Simulation summary

Q: What does mBEEF give for a Hg dopant on a Zn site in Ti<sub>2</sub>ZnN in #194 (12.5% Hg)?
A: The electronic DOS in a window of about ±0.4 eV centered on the Fermi energy is 0.494 states/eV per atom.

Task: estimate the LDA result for a neutral native Si interstitial in MgRuSi<sub>4</sub> in #69 (24-atom cell) (remark: doubtful: the cell, or its vacuum, may be too small for this result).
Answer: electronic DOS in a window of about ±0.4 eV centered on the Fermi energy 0.257 states/eV per atom

Q: What does r2SCAN give for Y<sub>5</sub>Ag in #123?
A: The electronic DOS in a window of about ±0.4 eV centered on the Fermi energy is 1.453 states/eV per atom, the Hill-averaged shear modulus G<sub>H</sub> is 20.16 GPa, the E<sub>VRH</sub> is 52.30 GPa, the elastic stiffness coefficient c<sub>11</sub> is 73.32 GPa, the elastic stiffness coefficient c<sub>12</sub> is 24.87 GPa and the elastic stiffness coefficient c<sub>13</sub> is 32.89 GPa.

Task: estimate the PBEsol result for a Ba dopant on a Ca site in ordered Sr<sub>0.5</sub>Ca<sub>0.5</sub>N<sub>2</sub> in #5 (11.1% Ba).
Answer: electronic DOS in a window of about ±0.4 eV centered on the Fermi energy 0.450 states/eV per atom

Q: What does r2SCAN+SOC give for a Sn dopant on a Mg site (site 3 of 3) in Mg<sub>5</sub>Ag<sub>6</sub>Al in #12 (1 in 10)?
A: The electronic DOS in a window of about ±0.4 eV centered on the Fermi energy is 0.242 states/eV per atom.

Q: What does HISS give for a neutral vacant Fe site (site 2 of 2) in Fe<sub>6</sub>AlGe in #187 (24-atom cell) (remark: doubtful: the cells may be in different spin or electronic states, so their differences needn't come from the stated change)?
A: The electronic DOS in a window of about ±0.4 eV centered on the Fermi energy is 0.299 states/eV per atom, the DOS spin polarization near E<sub>F</sub> is -19.56 %, the M<sub>tot</sub> per cell is 47.73 μ_B and the largest single-site spin moment (m<sub>max</sub>) is 3.099 μ_B.

Task: estimate the PBEsol result for a Ti dopant on a Zr site (site 1 of 2) in ordered Hf<sub>0.2</sub>Zr<sub>0.8</sub>N in #139 (25% Ti).
Answer: electronic DOS in a window of about ±0.4 eV centered on the Fermi energy 0.358 states/eV per atom

Q: What does r2SCAN give for a Si dopant on a Sb site in Y<sub>6</sub>FeSb<sub>2</sub> in #189 (1 in 6)?
A: The electronic DOS in a window of about ±0.4 eV centered on the Fermi energy is 0.732 states/eV per atom, the DOS spin polarization near E<sub>F</sub> is 2.02 %, the M<sub>tot</sub> per cell is 2.454 μ_B and the largest single-site spin moment (m<sub>max</sub>) is 2.798 μ_B.

Task: estimate the r2SCAN result for a neutral N interstitial in Mn<sub>2</sub>CoGe in #123 (32-atom cell).
Answer: electronic DOS in a window of about ±0.4 eV centered on the Fermi energy 0.608 states/eV per atom, DOS spin polarization near E<sub>F</sub> -22.72 %, M<sub>tot</sub> per cell 52.13 μ_B and largest single-site spin moment (m<sub>max</sub>) 2.957 μ_B

Q: What does r2SCAN+SOC give for ordered Sr<sub>1.75</sub>Ca<sub>0.25</sub>Sb<sub>0.5</sub>As<sub>0.5</sub> in #74 (far pair)?
A: The electronic DOS in a window of about ±0.4 eV centered on the Fermi energy is 0.453 states/eV per atom.

Q: What does r2SCAN give for a neutral vacant Tl site in Tl<sub>2</sub>CuNiF<sub>6</sub> in #123 (30-atom cell) (remark: not the ground state; doubtful)?
A: The electronic DOS in a window of about ±0.4 eV centered on the Fermi energy is 0.318 states/eV per atom, the DOS spin polarization near E<sub>F</sub> is -48.63 % and the M<sub>tot</sub> per cell is 9.995 μ_B.

Q: What does LDA give for TiCuAl<sub>5</sub> in #8?
A: The electronic DOS in a window of about ±0.4 eV centered on the Fermi energy is 0.572 states/eV per atom.